formula; space group; system; theory; remark; result
SrHOBr; No. 186; Cl incorporated on the O sublattice, 1/8 substitution; r2SCAN+D3(BJ); -; net magnetic moment of the simulation cell (spin only) 1 μB
Ni2Si3; No. 194; Al incorporated on the Ni sublattice, 1/12 substitution; BLYP; doubtful: it includes the strain energy of another functional's geometry; ΔE_sub 1.43 eV